First-principles data

formula; symmetry; case; functional; remark; result
Cs₂PdF₃Cl; Amm2, #38; -; LC-ωPBE; -; calculated direct gap Eg,dir 9.852 eV
Ba₂LaNbO₆; I4/m, #87; uniaxially strained by -1.6% along [100]; DFT (PBEsol); -; "E(ε) − E(0) 1.555 meV atom⁻¹; uniaxial stress (tension positive) -1.970 GPa"
NiAlGe; F-43m, #216; -; HSE06 hybrid DFT; -; min. optical phonon freq. at Γ (imag. as negative) 211.7 1/cm
Ta₂WAl₃; R-3m, #166; -; SevenNet-l3i5 (machine-learned potential); without LO-TO splitting; highest Γ-point phonon frequency 609 1/cm
HfNi₆Sb; P4/mmm, #123; -; HSE06 hybrid DFT; -; average volume per atom 12.5 Å3/atom
ordered Cd₀.₈Hg₀.₂S₀.₈Se₀.₂; R3m, #160; -; r2SCAN meta-GGA; -; average electron effective mass 0.10 m0
ScBrI₂; C2/m, #12; -; PET-OMAD-S+D3(BJ) (machine-learned potential); -; average volume per atom 31.6 Å3/atom
TiZr3Cu2; P4mm; -; r²SCAN+D3(BJ); -; average volume per atom 17.9 Å3/atom
PbZnTe2; P3m1; -; r2SCAN meta-GGA; doubtful: it includes the strain energy of another functional's geometry; ΔEf -0.35 eV atom⁻¹
Lu₃Zn₂Ga; P4/mmm, #123; -; PET-OMat-S (machine-learned potential); -; min. optical phonon freq. at Γ (imag. as negative) 65.74 1/cm
ordered Mg₀.₇₅Cd₀.₂₅Te₀.₂₅S₀.₇₅; R3m, #160; -; DFT (PBEsol); -; "harmonic average of the effective mass of holes over crystal directions 0.555 m0; VRH shear modulus G 15.86 GPa; aggregate Young's modulus Y (VRH) 43.15 GPa; maximum phonon frequency at Γ (simulation cell) 319.4 1/cm; mixing energy relative to Mg₃CdTe₄ and Mg₃CdS₄ in the P-43m structure 37.40 meV atom⁻¹; VRH Poisson's ratio 0.360"
wolframite-type InVO₄; P2/c, #13; under 3 GPa; RS-DDH; -; calculated band gap 3.15 eV
ZrAlC2; P4/mmm; -; DFT-LDA; -; ΔEf 0.00 eV atom⁻¹
BaMn₂Sn₂; I4/mmm, #139; sheared by +1.5% between the [100] and [001] axes; optB86b-vdW; -; net magnetic moment μ 0.00 μB per atom
Rb₂Li₂GeO₄; C2/m, #12; at the lattice parameters of Rb₂Li₂PbO₄; DFT (PBEsol); without LO-TO splitting; highest Γ-point phonon frequency 658 1/cm
Cs3KAu2P2; Pm; -; DFT (PBEsol); doubtful; "one-third of the trace of the high-frequency dielectric tensor 7.442; polarization-averaged long-wavelength refractive index 2.728"
ordered In₀.₆Al₀.₄P; R3m, #160; -; r2SCAN meta-GGA; -; "min. optical phonon freq. at Γ (imag. as negative) 43.67 1/cm; average lattice thermal conductivity at 300 K 29.10 W m⁻¹ K⁻¹; in-plane (⊥ c) lattice thermal conductivity at 300 K 35.38 W m⁻¹ K⁻¹; directionally averaged lattice thermal conductivity at 300 K without isotope scattering 29.19 W m⁻¹ K⁻¹"
ordered Ru₂NiAl₁.₅Ga₁.₅; I4/mmm, #139; -; PET-OMat-S (machine-learned potential); -; "VRH shear modulus G 86.15 GPa; aggregate Young's modulus Y (VRH) 222.3 GPa; maximum phonon frequency at Γ (simulation cell) 311.8 1/cm; mixing energy relative to Ru₂NiAl₃ and Ru₂NiGa₃ in the P4/mmm structure -1.264 meV atom⁻¹; VRH Poisson's ratio 0.290; longitudinal sound velocity vl (polycrystalline) 5.865 km/s"
ordered BeSe₀.₂₅Te₀.₇₅; P-4m2, #115; under 6 GPa; HSE06 hybrid DFT; -; calculated band gap 2.38 eV
ordered Hf₀.₇₅Zr₀.₂₅TaN; I4mm, #107; -; optB86b-vdW; doubtful: it includes the strain energy of another functional's geometry; ΔEf -1.27 eV atom⁻¹
ordered Ga₀.₂₅Al₀.₇₅N; P3m1, #156; uniaxially strained by +1.5% along [0001]; HSE06+BSE; -; index of refraction n at a wavelength of 589 nm accounting for electron-hole attraction 2.239
Zn5Se3Te2; C2/m; -; DFT (PBEsol); -; ΔEf -0.31 eV atom⁻¹
Mg₂BN₂Cl; C2/c, #15; -; SCAN+rVV10; -; ΔEf -1.46 eV atom⁻¹
HfCu3S4; P-43m; -; PET-OMat-S (machine-learned potential); -; average volume per atom 21.6 Å3/atom